Computed values

optB88-vdW//rev-vdW-DF2 gives the surface dissociation step CH₃CNCH* + * → CH₂CNCH* + H* on Al/Ir-terminated IrAl(110) (remark: not checked against measurements) a surface reaction energy ΔE, each adsorbate in its own cell of 0.32 eV.
r2SCAN+rVV10 gives Rh ad-cluster of 5 atoms on a freestanding MoS₂ sheet one layer thick, lacking one in 16 of its top S atoms (best structure from the search, no reaction with the substrate) (remark: this method missed its lab check; each separated part has a vacancy of its own; rests on an intact structure that is metastable against reacting with the surface) an energy required to detach a single atom from the cluster onto the bare surface as an isolated adatom of -0.90 eV.
ωB97M-V//ωB97X-D3(BJ) gives electron-impact ion-pair formation from gas-phase SnOF₂ giving SnOF⁺ and F⁻ (remark: not checked against measurements; a ground state's spin is unsure) a thermochemical threshold at 0 K of 10.48 eV.
transition-state theory on HSE06-D3(BJ)//r2SCAN+rVV10 gives the reaction H2S(g) → SH* + H* (dissociative adsorption) at two bonded surface atoms (bare Si and bare Si) on otherwise H-covered Si(110) (1.25 nm² cell) (remark: r2SCAN+rVV10 missed its lab check on barriers) a log10(k/s⁻¹) from the adsorbed state at 400 °C of 11.7, a log10(k/s⁻¹) from the adsorbed state at 600 °C of 11.9, a log10(k/s⁻¹) from the adsorbed state at 800 °C of 12.1 and a log10(k/s⁻¹) from the adsorbed state at 1000 °C of 12.2.